Formula; Space group; Method; Result; experiment
cubic perovskite SrCrO3; Pm-3m; r2SCAN; "maximum local moment m_max 1.59 μB; saturation magnetization 0.00 T; abs((N_↑ − N_↓)/(N_↑ + N_↓)) at EF 0.00 %; ferromagnetic stabilization energy relative to the lowest competing magnetic order -79 meV per magnetic atom"; SrCrO3 (tetragonal perovskite, P4/mmm): ordered moment = 0.8 μB (for Cr, minority tetragonal phase)
Ba1 Bi1 Sn2(0001) surface; R3̄m; r2SCAN+rVV10; E_vac − EF 3.11 eV; -
Ga2Al2Ge9SiO26; P-1; r2SCAN+rVV10; "ρ 5.87 g/cm3; energy relative to the most stable decomposition products 37 meV per atom; E_coh per atom 5.39 eV atom⁻¹"; -
Bi2 O32 Sn23 Sr7(11̄0) surface; P1; r2SCAN; γ_surf 0.36 J/m2; -
K2 Mo2 O8 Zn1; P3̄m1; HSE06; theoretical direct band gap 5.79 eV; -
Al3 Fe1 Nb2; Cmcm; r2SCAN; net magnetization 0.44 μ_B/atom; -
Hf3 Mo2 Si3; P6₃/mcm; r2SCAN; net magnetization 0.00 μ_B/atom; -
Na2C2O4; P21/c; r2SCAN+rVV10; "ρ 2.45 g/cm3; energy relative to the most stable decomposition products 19 meV per atom; E_coh per atom 5.31 eV atom⁻¹"; -